First-principles data

NH adlayer on the N/Ti-terminated TiN(100) surface (1.07 nm² cell) was studied in optB88-vdW//rev-vdW-DF2 (remark: not checked against measurements; lies above a mixture of thinner and denser layers in rev-vdW-DF2), where its mean formation energy per adsorbate (5.6 per nm², against NH3(g) and H2(g)) equals 0.68 eV.

A Si atom (in CH3Cl2Si; bonded to C and 2 Cl, and to Ru of the surface) of reacted SiMeCl3 (split into CH3Cl2Si (on Ru) and Cl (on Ru)) on clean Ru(0001) (coverage 0.99 per nm²) was studied in PBEsol ΔSCF on r²SCAN+rVV10 geometries (remark: its lab check passed, but had no case like this; other products may be lower), where its core-level Si 2p3/2 binding energy (from the Fermi level, calibrated to one measured line) equals 100.84 eV.

K on Si's site in beta-Si3N4 (space group P63/m) was studied in DD-RSH-CAM (remark: this charge state isn't settled), where its distance from the K atom to its nearest neighbour, N (charge +3) equals 2.43 Å, its displacement of the K atom from the lattice site (charge +3) equals 2.32 Å, its distance from the K atom to its nearest neighbour, N (charge +2) equals 2.26 Å and its displacement of the K atom from the lattice site (charge +2) equals 1.43 Å.

Within PBE0-D3(BJ), gaseous [BMe2(OH)]2 is found to have a dipole moment of 3.44 D, a HOMO energy of -7.88 eV, a calculated HOMO-LUMO gap of 7.40 eV, a zero-point energy of 488.8 kJ/mol, a standard entropy at 298 K of 482 J/(mol K) and a harmonic wavenumber of the strongest infrared band of 3707 cm-1.

cyclo[CH(SiI)CHCHCHCH](ads) → C5H5(ads) + SiI(ads) over Si-terminated TaSi2 (10-12) was studied in optB88-vdW//rev-vdW-DF2 (remark: the same calculation in rev-vdW-DF2 missed its lab check; only an estimate, as no saddle converged), where its activation barrier from the adsorbed reactant equals 0.61 eV.

Within r²SCAN+rVV10, a substrate-free ZrO2 film with a thickness of 6 cation layers, cut parallel to the (001) plane of the polar Pca21 crystal (polar axis c, with 1 NH3 taken up on each face per 27 Å² cell, faces named by its polarization as cut) (remark: not checked against measurements; the film left that phase as it relaxed, and what it became depends on the search; sensitive to the arrangement of H) is found to have a vacuum level at the polarization's positive face minus that at its negative face of 0.00 eV.

Within HSE06 + transition-state theory with r²SCAN prefactors, oxygen vacancy point defect in non-crystalline In2O3 (180-atom sample no. 3) (remark: a learned potential made the glass; not checked against measurements) is found to have an activation energy of the defect's diffusivity (charge +2, 100 to 400 °C) of 1.12 eV and a log10 of the diffusivity's Arrhenius prefactor in cm²/s (charge +2, 100 to 400 °C) of -2.1.

Within r²SCAN on r²SCAN+rVV10 geometries, the adsorbed product of the step O-H* + O-Hf(NEtMe)3* → (O)2Hf(NEtMe)2* + HNEtMe (earlier: Hf(NEtMe)4 binds at O-H and loses NEtMe as HNEtMe) on hydroxylated monoclinic HfO2(001), with 7.6 bridging OH per nm² (coverage 0.95 per nm²) (remark: the product may have lower forms) is found to have a shift of the vacuum level by the adsorbate (relative to the adsorbate-free surface) of -0.61 eV.